Computed values

At the ωB97X-D3(BJ) level, the product complex of the gas-phase reaction CoCp(CO)2 + Si(NH2)4 → Co(NHSi(NH2)3)(CO)2 + CpH (singlet; second reactant: a molecular model of an amino group; surface modeled: silicon nitride) shows a S_rel (298 K, 1 bar, separated reactants as zero) of -148.3 J/(mol K), a cobalt–nitrogen interatomic distance for the additional bond joining the reactants of 2.02 Å, a Mayer bond order of the extra cobalt–nitrogen bond connecting the two reactant fragments of 0.52 and a Hirshfeld partial charge summed over the first reactant's atoms of -0.02 e.

According to ωB97X-D3(BJ), the reactant complex of the gas-phase reaction CoCp(CO) + SiH(OSiH3)3 → CoH(Si(OSiH3)3)Cp(CO) (triplet; second reactant: a molecular model of a hydride; surface modeled: silica) has a S_rel (298 K, 1 bar, separated reactants as zero) of -189.9 J/(mol K), a cobalt–silicon interatomic distance for the additional bond joining the reactants of 2.96 Å, a Mayer bond order of the extra cobalt–silicon bond connecting the two reactant fragments of 0.17, a cobalt–hydrogen interatomic distance for the additional bond joining the reactants of 1.90 Å, a Mayer bond order of the extra cobalt–hydrogen bond connecting the two reactant fragments of 0.17 and a Hirshfeld partial charge summed over the first reactant's atoms of -0.09 e.

According to ωB97X-D3(BJ) (ωB97X-V for some structures), the reactant-side complex (gas-phase oxidative addition, Ru(C₆H₆) + NH₃ → RuH(C₆H₆)(NH₂)) (S = 1) has a S_rel (298 K, 1 bar, separated reactants as zero) of -104.1 J/(mol K).

At the ωB97X-D3(BJ) level, the reactant complex of the gas-phase protolysis Cu(Me-amd) + HCl → CuCl + HMe-amd (singlet; HMe-amd: N,N'-dimethylacetamidine, Me-amd: N,N'-dimethylacetamidinate) shows a S_rel (298 K, 1 bar, separated reactants as zero) of -123.2 J/(mol K) and a Hirshfeld partial charge summed over the first reactant's atoms of -0.15 e.

According to ωB97X-D3(BJ), an intermediate minimum on the potential energy surface for the gas-phase ligand exchange AlH(CH₃)₂ + AlI₃ → AlH(CH₃)I + Al(CH₃)I₂ (spin multiplicity 1, containing both the breaking and the forming bonds) has a S_rel (298 K, 1 bar, separated reactants as zero) of -183.6 J/(mol K), a bond length d_Al–Al of the additional intermolecular bond between the reactants of 2.82 Å, a MBO(Al–Al) for the extra bond between the two reactants of 0.16 and a Hirshfeld partial charge summed over the first reactant's atoms of 0.04 e.

At the ωB97X-D3(BJ) (ωB97X-V for some structures) level, an intermediate of the gas-phase oxidative addition MoCp(CO)(NO) + H2 → MoH2Cp(CO)(NO) (spin multiplicity 1, containing both the breaking and the forming bonds) shows a S_rel (298 K, 1 bar, separated reactants as zero) of -119.9 J/(mol K).

At the ωB97X-D3(BJ) level, the product complex of the gas-phase reaction Ti(N(CH3)2)4 + Si(OH)(NH2)3 → Ti(OSi(NH2)3)(N(CH3)2)3 + HN(CH3)2 (singlet; second reactant: a molecular model of a silanol on nitride; surface modeled: silicon nitride) shows a S_rel (298 K, 1 bar, separated reactants as zero) of -212.5 J/(mol K) and a Hirshfeld partial charge summed over the first reactant's atoms of 0.15 e.

According to ωB97X-D3(BJ), an intermediate minimum on the potential energy surface for the gas-phase ligand exchange CuCl + Al(CH₃)₃ → Cu(CH₃) + Al(CH₃)₂Cl (spin multiplicity 1, containing both the breaking and the forming bonds) has a S_rel (298 K, 1 bar, separated reactants as zero) of -151.7 J/(mol K), a copper–aluminum interatomic distance for the additional bond joining the reactants of 2.38 Å, a Mayer bond order of the extra copper–aluminum bond connecting the two reactant fragments of 0.25 and a Hirshfeld partial charge summed over the first reactant's atoms of 0.16 e.

At the ωB97X-D3(BJ) level, the reactant complex of the gas-phase reaction HfCp2Cl2 + SiH(OSiH3)3 → Hf(Si(OSiH3)3)CpCl2 + CpH (singlet; second reactant: a molecular model of a hydride; surface modeled: silica) shows a S_rel (298 K, 1 bar, separated reactants as zero) of -177.7 J/(mol K) and a Hirshfeld partial charge summed over the first reactant's atoms of 0.12 e.

At the ωB97X-D3(BJ) level, the reactant complex of the gas-phase ligand exchange Cu(acac)2 + AlCl3 → Cu(acac)Cl + Al(acac)Cl2 (doublet; acac: acetylacetonate) shows a S_rel (298 K, 1 bar, separated reactants as zero) of -172.9 J/(mol K), a Hirshfeld partial charge summed over the first reactant's atoms of 0.34 e and a net spin population (α − β) on the first reactant moiety of 1.00.

At the ωB97X-D3(BJ) level, the Al(CH₃)₂Cl···CH₃ pre-reaction complex for gas-phase abstraction leading to Al(CH₂)(CH₃)Cl + CH₄ (S = 1/2) shows a S_rel (298 K, 1 bar, separated reactants as zero) of -124.5 J/(mol K), an aluminum–carbon interatomic distance for the additional bond joining the reactants of 2.44 Å, a Mayer bond order of the extra aluminum–carbon bond connecting the two reactant fragments of 0.39, a Hirshfeld partial charge summed over the first reactant's atoms of -0.17 e and a net spin population (α − β) on the first reactant moiety of 0.20.

According to ωB97X-D3(BJ), the Zn(C₂H₅)₂···OH pre-reaction complex for gas-phase abstraction leading to Zn(C₂H₄)(C₂H₅) + H₂O (S = 1/2) has a S_rel (298 K, 1 bar, separated reactants as zero) of -118.7 J/(mol K), a zinc–oxygen interatomic distance for the additional bond joining the reactants of 1.80 Å, a Mayer bond order of the extra zinc–oxygen bond connecting the two reactant fragments of 0.94, a Hirshfeld partial charge summed over the first reactant's atoms of 0.35 e and a net spin population (α − β) on the first reactant moiety of 0.99.

According to ωB97X-D3(BJ), a reaction intermediate of Ru(CH₂CHCH₂)₂ + SiH₂Cl₂ → RuH(CH₂CHCH₂)₂(SiHCl₂) (oxidative addition, gas phase) (spin multiplicity 1, containing both the breaking and the forming bonds) has a S_rel (298 K, 1 bar, separated reactants as zero) of -184.3 J/(mol K) and a Hirshfeld partial charge summed over the first reactant's atoms of 0.26 e.

At the ωB97X-D3(BJ) level, the gas-phase association complex of HN(CH₃)₂ and cyclo-(OSiH₂OSiH₂) preceding formation of CH₃N(CH₃)SiH₂OSiH₂OH (singlet; second reactant: a molecular model of a siloxane ring of two Si; surface modeled: silica) shows a S_rel (298 K, 1 bar, separated reactants as zero) of -156.0 J/(mol K) and a Hirshfeld partial charge summed over the first reactant's atoms of 0.31 e.

At the ωB97X-D3(BJ) level, the product complex of the gas-phase abstraction TiBr4 + SiCl3 → TiBr3 + SiBrCl3 (doublet) shows a S_rel (298 K, 1 bar, separated reactants as zero) of -150.4 J/(mol K), a Hirshfeld partial charge summed over the first reactant's atoms of -0.22 e and a net spin population (α − β) on the first reactant moiety of 0.99.

At the ωB97X-D3(BJ) level, the reactant complex of the gas-phase reaction Al(CH3CH(CH3)O)(CH3)2 + Si(OCH3)(OSiH3)3 → Al(OSi(OSiH3)3)(CH3)2 + CH3CH(CH3)OCH3 (singlet; second reactant: a molecular model of a methoxy group; surface modeled: silica) shows a S_rel (298 K, 1 bar, separated reactants as zero) of -262.9 J/(mol K) and a Hirshfeld partial charge summed over the first reactant's atoms of -0.18 e.

At the ωB97X-D3(BJ) level, the reactant complex of the gas-phase abstraction Ta((CH3)3CN)(N(CH3)2)3 + H → Ta((CH3)3CN)(CH3NCH2)(N(CH3)2)2 + H2 (S = 1/2) shows a S_rel (298 K, 1 bar, separated reactants as zero) of -91.6 J/(mol K), a tantalum–hydrogen interatomic distance for the additional bond joining the reactants of 1.88 Å, a Mayer bond order of the extra tantalum–hydrogen bond connecting the two reactant fragments of 0.81, a Hirshfeld partial charge summed over the first reactant's atoms of 0.12 e and a net spin population (α − β) on the first reactant moiety of 0.86.

At the ωB97X-D3(BJ) level, the reactant complex of the gas-phase reaction HfCpCl3 + cyclo[NHSiH2NHSiH2] → Hf(NHSiH2NHSiH2Cl)CpCl2 (singlet; second reactant: a molecular model of a silazane ring of two Si; surface modeled: silicon nitride) (remark: a structure keeps a stray imaginary mode) shows a S_rel (298 K, 1 bar, separated reactants as zero) of -195.6 J/(mol K).

According to ωB97X-D3(BJ), the reactant complex of the gas-phase insertion MoOF4 + SiCl2 → MoO(SiCl2F)F3 (singlet) has a S_rel (298 K, 1 bar, separated reactants as zero) of -157.9 J/(mol K), a molybdenum–chlorine interatomic distance for the additional bond joining the reactants of 2.67 Å, a Mayer bond order of the extra molybdenum–chlorine bond connecting the two reactant fragments of 0.51 and a Hirshfeld partial charge summed over the first reactant's atoms of 0.09 e.

According to ωB97X-D3(BJ), the reactant complex of the gas-phase reaction Ru(dmbd)(CO)2 + cyclo[NHSiH2NHSiH2] → RuH(cyclo[NSiH2NHSiH2])(dmbd)(CO)2 (singlet; second reactant: a molecular model of a silazane ring of two Si; surface modeled: silicon nitride; dmbd: 2,3-dimethylbutadiene) (remark: a structure keeps a stray imaginary mode) has a S_rel (298 K, 1 bar, separated reactants as zero) of -196.7 J/(mol K).

According to ωB97X-D3(BJ), the product-side complex on the gas-phase ligand-exchange pathway from MoBr₄ + AlH(CH₃)₂ to MoHBr₃ + Al(CH₃)₂Br (S = 1) has a S_rel (298 K, 1 bar, separated reactants as zero) of -158.7 J/(mol K), a bromine–aluminum interatomic distance for the additional bond joining the reactants of 2.49 Å, a Mayer bond order of the extra bromine–aluminum bond connecting the two reactant fragments of 0.49, a Hirshfeld partial charge summed over the first reactant's atoms of 0.02 e and a net spin population (α − β) on the first reactant moiety of 1.98.

According to ωB97X-D3(BJ), a reaction intermediate along the gas-phase insertion pathway from MoO₂I₂ and SiF₂ to MoO₂(SiF₂I)I (spin multiplicity 1, containing both the breaking and the forming bonds) has a S_rel (298 K, 1 bar, separated reactants as zero) of -168.0 J/(mol K) and a Hirshfeld partial charge summed over the first reactant's atoms of -0.05 e.

According to ωB97X-D3(BJ), the product complex of the gas-phase ligand exchange Rh(acac)(cod) + AlH3 → RhH(cod) + AlH2(acac) (singlet; acac: acetylacetonate, cod: 1,5-cyclooctadiene) has a S_rel (298 K, 1 bar, separated reactants as zero) of -153.2 J/(mol K), a rhodium–aluminum interatomic distance for the additional bond joining the reactants of 2.40 Å, a Mayer bond order of the extra rhodium–aluminum bond connecting the two reactant fragments of 0.66, a rhodium–hydrogen interatomic distance for the additional bond joining the reactants of 1.64 Å, a Mayer bond order of the extra rhodium–hydrogen bond connecting the two reactant fragments of 0.61 and a Hirshfeld partial charge summed over the first reactant's atoms of 0.08 e.

At the ωB97X-D3(BJ) level, the reactant complex of the gas-phase reaction Hf(CH3O)3Cp + SiH(OSiH3)3 → Hf(Si(OSiH3)3)(CH3O)2Cp + CH3OH (singlet; second reactant: a molecular model of a hydride; surface modeled: silica) shows a S_rel (298 K, 1 bar, separated reactants as zero) of -250.4 J/(mol K), a hafnium–oxygen interatomic distance for the additional bond joining the reactants of 2.27 Å, a Mayer bond order of the extra hafnium–oxygen bond connecting the two reactant fragments of 0.31, an oxygen–silicon interatomic distance for the additional bond joining the reactants of 1.92 Å, a Mayer bond order of the extra oxygen–silicon bond connecting the two reactant fragments of 0.55 and a Hirshfeld partial charge summed over the first reactant's atoms of 0.20 e.